Calculated properties

Si, Cdᵢ, charge +1, spin 1/2, about Td symmetry, nucleus: Si with 4 Si at 2.35 Å, 9.73 Å from the atom with the most spin, mean of 12 alike by HSE06 hybrid DFT (remark: this charge is never the stable one; probably depends on the cell's size; the isotropic part lacks core polarization) → smallest-magnitude principal value of the ²⁹Si hyperfine tensor -3.27 MHz, ²⁹Si A-tensor principal component of second-largest magnitude -3.43 MHz, largest-magnitude principal component of A(²⁹Si) -4.19 MHz